* HfZrTi2V2Ru2 in P-4m2: HSE06 volume 16.6 A^3/atom
* RuCuZn2 in Fm-3m: MACE-MPA-0 (machine-learned potential) volume 13.3 A^3/atom
* C6H6Te6 in P2_1/c: rVV10 volume 18.7 A^3/atom
* Y2LuScS6 in C2/m: PBEsol volume 20.7 A^3/atom
* Ca2CdZnO2S2 in P3m1: LDA volume 17.5 A^3/atom
* La2OS2 in P4/nmm: rVV10 volume 24.6 A^3/atom
* WNi3 in P63/mmc: PET-OMat-S (machine-learned potential) volume 11.9 A^3/atom
* In4GaN5 in I-4, -1.2% biaxial strain in the (001) plane: HSE06 volume 14.4 A^3/atom
* IrCu in I41/amd: HISS volume 12.9 A^3/atom
* Ag3InAl2Se6 in I-4, at 6 GPa: PET-MAD-S 1.6 (machine-learned potential) volume 23.4 A^3/atom
* Pd15AgSn4 in P4/mmm: SG4 volume 15.5 A^3/atom
* BaPb3O4 in Cmmm: PBEsol volume 18.2 A^3/atom